Calculated properties

Cl diffusion along the Σ13 (320)[001] symmetric tilt grain boundary in fcc Cu | RPBE (remark: the same calculation in r2SCAN missed its lab check) | energy of the substitutional Cl above the most stable state of Cl there 0.25 eV | energy of the pair of substitutional Cl and a vacancy on Cu sites above the most stable state of Cl there 0.00 eV | energy of the Cl interstitial or interstitialcy above the most stable state of Cl there 0.45 eV
Cl diffusion along the Σ5 (001) twist grain boundary in fcc Rh | RPBE (remark: the same calculation in r2SCAN missed its lab check) | energy of the substitutional Cl above the most stable state of Cl there 0.00 eV | energy of the pair of substitutional Cl and a vacancy on Rh sites above the most stable state of Cl there 0.18 eV
Cl diffusion along the coherent interface of Ir(111) with Ru(0001), near-coincidence match 1:1, rotated through 0°, Ru layer strained in plane by 0.5% and 0.5% | r2SCAN (remark: this method missed its lab check; an idealized interface) | energy of the substitutional Cl above the most stable state of Cl there 0.00 eV | energy of the pair of substitutional Cl and a vacancy on Ir sites above the most stable state of Cl there 0.33 eV